Compound  Space group  Case  Theory  Remark  Result
Al1 Cl6 Cs2 In1  Fm-3m, No. 225  -  PBEsol  -  formation energy -1.67 eV/atom
vacancy-ordered double perovskite cesium hexachloroplumbate(IV)  -  (111) slab, 12.5 Å film  PBE  -  mean distance to the nearest neighbour 2.830 Å; distance between the film's outermost nuclei 9.207 Å; shortest distance between two atoms 2.562 Å
cobalt(II) selenide (CoSe)  P-3m1, No. 164  -  r2SCAN  -  density of states within about 0.4 eV of the Fermi level 0.760 states/eV per atom
Nb2O5  Pbam  H substituting for O (site 3 of 3), 1 in 20  PBE  doubtful: it includes the strain energy of another functional's geometry  substitution energy 4.17 eV
Fe2 Ta1  Fd-3m, No. 227  neutral Fe vacancy (V_Fe), 24-atom cell, Fe-rich  PBEsol  -  formation energy 2.48 eV
zinc blende Sn0.5Ge0.5 (110) surface  -  8.8 Å film, hydrogen-capped  PBE  -  distance between the film's outermost nuclei other than H 6.488 Å; shortest distance between two atoms other than H 2.660 Å
ordered PtTe1.25S0.75  P3m1, No. 156  -  HSE06  -  calculated band gap 0.00 eV
GaSe  -  sheet  PBEsol  -  ionization potential 5.88 eV